First-principles data

| formula | symmetry | case | functional | remark | result | lab value |
|---|---|---|---|---|---|---|
| SrCeBiAuO$_{6}$ | Pm, No. 6 | - | r2SCAN meta-GGA | - | bulk modulus 102 GPa | - |
| ZnPtO$_{2}$ | Pm, No. 6 | - | r2SCAN meta-GGA | - | volume 12 Å³ per atom | - |
| CuSe | P-3m1 | - | r2SCAN+rVV10 | - | density 6.10 g/cm³; cohesive energy 3.61 eV/atom; states at Fermi level 0.511 per eV per atom | CuSe (P63/mmc): cohesive energy = 603 kJ/mol, or 3.12 eV per atom (heats of formation); CuSe (klockmannite (α), P63/mmc): density = 5.99 g/cm³ |
| Mg$_{5}$Be$_{7}$As$_{8}$ | P$\bar{4}$2m, No. 111 | - | r2SCAN+rVV10 | - | bulk modulus 67 GPa | - |
| Cu$_{2}$NiCl$_{6}$(001) slab | C2/m, No. 12 | - | r2SCAN+U | - | surface energy 0.0 J/m² | - |
| TiPt$_{3}$ | P6$_{3}$/mmc, No. 194 | - | r2SCAN meta-GGA | - | density 17.44 g/cm³; cohesive energy 6.34 eV/atom; states at Fermi level 0.236 per eV per atom | - |
| Ni$_{3}$In$_{2}$Pb$_{5}$ | I4/mmm, No. 139 | without spin polarization | r2SCAN+rVV10 | - | density 10.93 g/cm³; cohesive energy 3.46 eV/atom; states at Fermi level 0.623 per eV per atom | - |
| NiGa$_{2}$ZrN$_{4}$ | Cm, No. 8 | - | r2SCAN meta-GGA | the magnetic order is undecided | magnetic moment 0.1 μB per atom | - |
| In$_{3}$N | R$\bar{3}$c, No. 167 | - | r2SCAN meta-GGA | - | volume 20 Å³ per atom | - |
| Ga$_{2}$Ge$_{7}$ | P$\bar{4}$3m, No. 215 | - | r2SCAN meta-GGA | - | formation energy 0.2 eV per atom | - |
| Co$_{2}$Zn$_{3}$Sb$_{4}$ | P6$_{3}$/mmc, No. 194 | - | r2SCAN+rVV10 | - | magnetic moment 0.0 μB per atom | - |
| LaFeSnO$_{5}$ | C2/m, No. 12 | - | r2SCAN+U+rVV10 | - | volume 13 Å³ per atom | - |